Calculated properties

H-covered 4H-SiC(000-1) with bilayer steps, reaction H* → H(g) (desorption of a radical) at a surface Si atom at a step's edge, 2.62 nm² cell
functional: RPBE//r²SCAN+rVV10
remark: not checked against measurements
E_des: 3.68 eV

otherwise clean Si(001)-2×1, reaction C(CH3)3* → H* + CH2C(CH3)2(g) (β-hydride elimination; the group's β H atom goes to a surface Si atom that is two bonds from its site) at the two atoms of one dimer (Si-C(CH3)3 and Si-H), 2.36 nm² cell
functional: HSE06-D3(BJ)//r²SCAN+rVV10
remark: not checked against measurements; a state with two lone dangling bonds may have a lower, spin-polarized form
E_rxn to fully separated products: 1.91 eV
energy of reaction to the adsorbed products (desorption not included): 0.90 eV
energy needed to release the adsorbed product into the gas phase: 1.01 eV

gaseous GaCl3(NH3)⁺, doublet, cation of: amminetrichlorogallium
functional: ωB97X-D3(BJ)
highest Hirshfeld atomic spin density on any Cl atom: 0.50
Hirshfeld spin population on the NH3 ligand: 0.00

Mo_Si defect 0.6 Å beneath the Ni-terminated (100) surface of δ-Ni₂Si, axis convention b < a < c
functional: r²SCAN+rVV10 on rescaled rev-vdW-DF2 geometries
remark: the same calculation in rev-vdW-DF2 missed its lab check on pure metals; reference state: metastable, as a structure with a displaced host atom lies lower
segregation energy ΔE_seg referenced to a like site 3.5 Å beneath the surface (negative values favour this site): -0.16 eV